Calculated properties

According to r2SCAN, Si (Fd-3m) with Ge on 0.781% of the Si sites (3.9×10²⁰ cm⁻³) (periodic array of neutral dopants, at the undoped r2SCAN lattice, no spin-orbit coupling) (remark: not checked against measurements) has a valence-band shift ΔE_v relative to the undoped crystal, aligned at the host cores of 0.005 eV, a spectral weight retained by the valence band edge of 100 %, a Ge contribution to the valence band maximum of 1.3 %, a CBM shift upon doping, with host-core alignment of 0.002 eV, a conduction-band-edge spectral weight after doping of 100 % and a Ge contribution to the conduction band minimum of 0.9 %.
At the rev-vdW-DF2 level, *CH₃C(O)CHC(CH₂)O → *CH₃CCHC(CH₂)O + *O on NiSi₂(111) (Si-terminated) shows a C-O bond length in the transition state (breaking bond) of 2.03 Å, an imaginary frequency of the transition state (magnitude, rigid slab) of 315 cm-1, a q_Bader(ads) at the TS of -2.78 e and a zero-point vibrational energy correction to the forward reaction barrier of -0.09 eV.
At the PBE0-D3(BJ)/SMD//B3LYP-D4 with 12 explicit outer waters level, the aqueous speciation reaction [SnCl₃(OH)(H₂O)₂] + Cl⁻ + H⁺ = [SnCl₄(H₂O)₂] + H₂O (remark: not checked against measurements, and ωB97M-V/SMD's mean absolute error on binding constants is 1.8 log units) shows a log K at 25 °C of 0.1.
According to LAK ΔSCF on r²SCAN geometries, a Ga atom (with a share of the trapped electrons; neighbours O at 1.86, 1.87 and 1.95 Å; nearest metal Zn at 2.64 Å; 1.52 Å from the defect) at an O vacancy (charge 0; the missing O was bonded to 1 In, 2 Ga and 1 Zn; nearest metals Ga at 1.5 Å, Zn at 1.7 Å, Ga at 2.4 Å, In at 2.5 Å and In at 3.5 Å) in a-InGaZnO₄ cooled at a rate of 270 × 10¹² K/s (remark: not checked against measurements; a learned potential made the glass) has a ΔE_B(Ga 2p) with respect to the pristine-film Ga average of -0.74 eV.
At the r²SCAN-D4//PBE0-D3(BJ) level, the gas-phase reaction WO2Me2 → WO2Me + Me shows a bond-breaking enthalpy at 298 K of 329.4 kJ/mol.
According to r²SCAN+rVV10, tetragonal (P42/nmc) Hf0.5Zr0.5O2 with Be on 6.25% of the cation sites and compensating vacancies on 3.12% of the O sites (stress-free, one quasi-random Hf15Zr15Be2O62 cell) has an average Bader charge of Be of 1.77 e, an average Bader charge of Hf of 2.73 e, an average Bader charge of Zr of 2.69 e and an average Bader charge of O of -1.37 e.
At the rev-vdW-DF2 level, adsorbed HCl on Si-terminated C54-TiSi₂(111) shows a Cl-H bond length of the adsorbed species of 1.31 Å.
At the HSE06 on r²SCAN geometries (VASP) level, Se on Sb's site at the intrinsic stacking fault on (111) in AlSb (F-43m) (charge +1) (remark: not checked against measurements; uncertain by about 0.005 eV from the potential step across the fault) shows a dopant segregation energy at the site closest to the fault plane, taken from the side of the polar fault with the lower dopant energy, negative values meaning segregation is favored of 0.003 eV and a minimum segregation energy over sites near the planar fault, for the side of the polar fault on which the defect has the lower energy, negative if bound to the fault of 0.001 eV.
At the scalar-relativistic r²SCAN level, an isolated system of one neutral calcium atom and one neutral zinc atom (lowest state identified, spin-unrestricted SCF) shows a 2M_S at R = 0.5 Å of 2, a 2M_S at R = 0.6 Å of 2, a 2M_S at R = 0.7 Å of 2, a 2M_S at R = 0.8 Å of 2, a 2M_S at R = 0.9 Å of 2 and a 2M_S at R = 1 Å of 2.
According to ωB97M-V/SMD//B3LYP-D4 with no outer waters, [Hf(C₂H₅NO₂)(OH)₂(H₂O)₃]²⁺(aq) (distorted pentagonal bipyramidal, singlet, ligand bound by 2 carboxyl O, protonated at amine N; ligand, in any protonation state: glycinate) has a HOMO energy of -11.155 eV, an energy of the lowest unoccupied molecular orbital (which may be diffuse) of 0.456 eV, an implicit solvation energy of -893.6 kJ/mol and a dipole moment about the center of mass of 21.15 D.
According to r²SCAN+rVV10, the reaction Ga-O-H* + HfCl4 → Ga-O-HfCl3* + HCl (next cycle's ligand exchange; following O-H* + GaMe3 → O-GaMe2* + CH4 and then O-GaMe2* + H2O → O-GaMe(OH)* + CH4 and then O-GaMe(OH)* + H2O → O-Ga(OH)2* + CH4; the grafted Ga is bonded to one O and one OH of the surface) on α-cristobalite SiO₂(101) with 4.9 single Si-OH groups per nm² (slab model with a 1.63 nm² lateral cell) has a d(H–Cl) at the TS (bond formed) of 1.30 Å, a d(Hf–O) at the TS (bond formed) of 1.96 Å, a transition-state interatomic distance of the O–H bond broken in the reaction of 1.99 Å, a transition-state interatomic distance of the Hf–Cl bond broken in the reaction of 2.90 Å and a lower bound on ν_imag at the transition state of 111 cm-1.
According to r²SCAN+rVV10, the removal of one surface atom as TiO2(g) on O-covered TiN(100) at a coverage of 5.6 O atoms/nm², starting from the clean surface (periodic surface cell, 0.71 nm² in area) (remark: not checked against measurements; a rebuilt layer, which a real surface needn't reach; an upper bound) has a ΔE_removal at the most favorable site found, with any ligands drawn from the surface of 10.36 eV.
At the scalar-relativistic CCSD(T) level, an isolated system of one neutral neon atom and one neutral titanium atom (lowest state found, impact parameter b = 0, vs. E_cm) (remark: not checked against measurements) shows a distance of closest approach at 1000 eV of 0.3976 Å and a distance of closest approach at 3000 eV of 0.2442 Å.
At the ωB97X-D3(BJ) level, the reactant complex of the gas-phase ligand exchange AlCl3 + Al(N(CH3)2)3 → Al(N(CH3)2)Cl2 + Al(N(CH3)2)2Cl (singlet state) shows an Al-Cl bond length (bond that breaks during the reaction) of 2.12 Å, a bond order (Mayer) of the Al–Cl bond broken on going from reactants to products of 1.04, an Al-N bond length (bond that breaks during the reaction) of 1.81 Å, a bond order (Mayer) of the Al–N bond broken on going from reactants to products of 0.98, a d(Al–N) for the bond formed by the reaction of 3.33 Å and an Al-N Mayer bond order (bond formed by the reaction) of 0.04.
At the PBEsol ΔSCF on r²SCAN+rVV10 geometries level, a Si atom (bonded to 3 H and N) of intact adsorbed SiH3(NiPr2) on clean α-Al₂O₃(0001) slab (at a coverage of 0.73/nm²) (remark: not checked against measurements; at best metastable, as a reacted form is lower) shows a shift in Si 2p3/2 binding energy from that of Si bonded to 3 H and N in SiH₃(NiPr₂) vapor of -0.07 eV.
According to LDA, planar-constrained hexagonal h-Al₀.₇₅Sc₀.₂₅N with 16.7% of the cations replaced by Y (Al₂₈Sc₁₂Y₈N₄₈ SQS supercell, one configuration, coherent with wurtzite (0001) at 0% biaxial strain) (remark: not checked against measurements) has an energy relative to the wurtzite film of 187.9 meV per formula unit.
According to CCSD(T)//ωB97X-D3(BJ), the gas-phase ion-pair formation e⁻ + ScMe2(OH) → ScMe(OH)⁺ + CH3⁻ + e⁻ (remark: not checked against measurements) has a thermochemical onset at 0 K of 9.05 eV.
At the HSE06 on r²SCAN geometries level, interstitial H at the threading screw (c-type) dislocation in GaN (P63mc) (Burgers vector [0001], line along [0001], lowest core structure found, one defect per 10.4 Å of line) (remark: the same calculation in r2SCAN missed its lab check in Si) shows a defect–dislocation binding energy at E_F = E_V + 1.36 eV, positive for attraction of 2.10 eV and a defect–dislocation binding energy at E_F = E_V + 3.07 eV, positive for attraction of 3.44 eV.
At the r²SCAN-D4//ωB97X-D3(BJ) level, the gas-phase dissociative electron attachment e⁻ + InMe2(OiPr) → InMe(OiPr)⁻ + CH3 (remark: not checked against measurements) shows a thermochemical onset at 0 K of 0.66 eV.
According to rev-vdW-DF2, atomic H on the stepped Ir(211) surface (most favorable site, 1.4 H atoms nm⁻²) has a maximal displacement magnitude among host atoms of 0.02 Å and a host-lattice distortion energy E_dist of 0.01 eV.
According to LAK on r²SCAN geometries, an O atom (neighbours Ga at 1.83 Å (which has 3 O), Zn at 1.91 Å (5 O), Zn at 1.97 Å (4 O); 3.34 Å from the defect) at an O vacancy (charge +1; the missing O was bonded to 3 Ga; nearest metals Ga at 1.8 Å, Ga at 1.9 Å, Ga at 2.5 Å, Zn at 3.1 Å and Ga at 3.4 Å) in amorphous GaZnO_x (Ga/Zn = 5/1) (remark: a learned potential made the glass; this form is never the stable one in HSE06) has a N_s↑ − N_s↓ in the atom's PAW sphere of 0.005 electrons and an α minus β p-electron population in the atom's PAW sphere of 0.061 electrons.
At the HSE06 ΔSCF on r²SCAN geometries level, an In atom (neighbours O at 2.10, 2.14, 2.18, 2.21 and 2.23 Å; H at 2.05 Å; nearest metal In at 3.21 Å; 2.05 Å from the defect) at an O vacancy holding two H (charge +2; as one H on metal and a hydroxyl; the missing O was bonded to 3 In and 1 Ga; nearest metals In at 2.2 Å, In at 2.2 Å, In at 2.3 Å, Ga at 2.4 Å and In at 3.1 Å) in amorphous InGaZnO_x (In/Ga/Zn molar ratio 4/1/1) (remark: not checked against measurements; a learned potential made the glass; without the cell's charged background, about 0.2 eV higher per unit of positive charge) shows a ΔE_B(In 3d) with respect to the pristine-film In average of -0.03 eV.
According to r²SCAN+rVV10, one Mg atom on freestanding single-layer h-BN with an isolated N monovacancy (remark: this method missed its lab check) has a depth of the deepest binding site below the free-atom energy (positive if bound) of 0.66 eV, an energy of the transition state for crossing the sheet, with the free atom as zero of 2.43 eV, an adsorption energy at the most stable site relative to bulk Mg, negative if more stable than the bulk of 1.16 eV, an E_f of the penetration transition state (μ_Mg = bulk Mg) of 4.24 eV, an energy at the most stable site relative to an adatom on the pristine sheet of -0.52 eV and an energy difference between the penetration transition state and an adatom on the pristine sheet, positive if the transition state is higher of 2.57 eV.
According to transition-state theory on r²SCAN+rVV10, the etch step (*N)2(*NH)SiCl + HCl(g) → (*N)2SiCl2···*NH2 (HCl adding across the Si-N back bond (to *NH)) on β-Si3N4(0001) with 6.0 Cl and 6.0 NH per nm² (1.50 nm² cell) (remark: this method missed its lab check on barriers) has a log10(r/s⁻¹) for barrier crossing per vacant site from the gas at 1 Torr and 25 °C of -31.0, a log10(r/s⁻¹) for barrier crossing per vacant site from the gas at 1 Torr and 250 °C of -16.9, a log10(r/s⁻¹) for barrier crossing per vacant site from the gas at 1 Torr and 600 °C of -9.3, a log10 of the rate constant in s⁻¹ for reaction from the adsorbed state at 25 °C of -24.6 and a log10 of the rate constant in s⁻¹ for reaction from the adsorbed state at 250 °C of -9.6.
According to TASK, an O vacancy near the interface of amorphous Al2O3 on amorphous In3GaZn2O8 (0.4 Å into the amorphous Al2O3 from interface 1) (remark: one site in one model; one charge is only metastable; a lower structure may be missing; the same calculation in HSE06 missed its lab check) has a Fermi level above the amorphous In₃GaZn₂O₈ VBM at which charge states +2 and +1 have equal formation energy of 4.54 eV and a Fermi level above the amorphous In₃GaZn₂O₈ VBM at which charge states +2 and 0 have equal formation energy of 3.31 eV.
According to r²SCAN+rVV10, bis(cyclopentadienyl)ruthenium adsorbed on a full inhibitor layer of bis(dimethylamino)dimethylsilane (bound by SiMe2(NMe2)2 → SiC6H17N2* + ½ H2; 1.9 per nm²), less one molecule per cell, on Ru (0001), bare (1.57 nm² of surface per supercell) (remark: not checked against measurements; it binds more strongly between the inhibitors) has an energy change on adsorption of the intact molecule (negative if bound) of -1.05 eV.
At the HSE06 on r²SCAN geometries level, an In atom (bonded to 6 O; 3.88 Å from the defect) at interstitial H (charge -1; as H on metal; nearest metals Zn at 1.7 Å, Zn at 1.7 Å, Zn at 2.7 Å, In at 2.9 Å and Zn at 3.0 Å) in amorphous InGaZnO_x (In/Ga/Zn molar ratio 1/1/2) (remark: such values missed their lab check, which had only other elements; a learned potential made the glass; usually not the lowest form at this charge) shows a ¹¹⁵In NQCC (C_Q) of 243 MHz.
At the r2SCAN level, interstitial sodium (Naᵢ) in cubic calcium fluoride shows a d_min(Na–F), q = +1 of 2.29 Å.
According to B3LYP-D4/C-PCM, the Si–N bond-breaking reaction between HF₂⁻ and a cluster mimicking silicon nitride (Si(NH₂)(OH)₂-N(SiH₃)₂) under aqueous conditions (3 additional explicit water molecules, 1 M etchant, associative mechanism) (remark: this method missed its lab check; probably overstates the barrier, as another protonated group would leave first; ωB97M-V's Si-N barriers are far below those from measured etch rates) has a rise in G at 25 °C evaluated between the same two points as the ωB97M-V barrier of 54.0 kJ/mol.
According to PBEsol + transition-state theory with r²SCAN vibrations, a vacancy on the aluminum sublattice (VAl) in Al₃Hf (I4/mmm) (D0_22 structure) (remark: the same calculation in r2SCAN missed its lab check on diffusion in compounds) has a log10 of the basal-plane defect diffusion coefficient in cm²/s at 300 °C of -10.3.
At the rev-vdW-DF2 level, the reaction Al(CH3CH(CH2)CH3)I* → Al(CH3CH(CH2)CH3)* + I* on Al/Sc-terminated Al3Sc(111) (remark: this method missed its lab check) shows a transition-state energy relative to the adsorbed reactant of 0.08 eV.
According to r²SCAN-D4//ωB97X-D3(BJ), the gas-phase reaction CH3CH2OH + Si(O)(OSiH3)3 → CH3CHOH + Si(OH)(OSiH3)3 (second reactant: a molecular model of a non-bridging oxygen, which is an Si-O radical; surface modeled: silica) (remark: not checked against measurements) has an enthalpy change from reactants to products at 298 K of -118.9 kJ/mol.